polar o-phase (Pca21) Hf0.5Zr0.5O2 (101) film with 8 layers of metal ions and vacuum on both sides, polar axis c, Hf and Zr in alternate planes, with 3 NH3 taken up on each face per 37 Å² cell; r²SCAN+rVV10 (remark: not checked against measurements; it may have no barrier to the lower form; some molecules are loosely bound and turn easily; sensitive to the arrangement of H; only metastable); vacuum-level shift on going from the negatively to the positively polarised face -1.09 eV